DFT results

Within hybrid DFT (HSE06), Bi1 Cs2 F6 Tl1 in #225 is found to have a calculated direct gap E_g^dir of 4.10 eV, a mass density of 5.43 g/cm^3 and an E_compound − E_competing phases of 16 meV atom⁻¹.

Within hybrid DFT (HSE06), NaAgSb2O6 in R3 is found to have a calculated direct gap E_g^dir of 2.59 eV.

Within hybrid DFT (HSE06), Al1 O2 Tl1 in #33 is found to have a calculated direct gap E_g^dir of 3.65 eV.

Ag1 K1 Te1 in #129 was studied in hybrid DFT (HSE06), where its calculated direct gap E_g^dir equals 1.66 eV.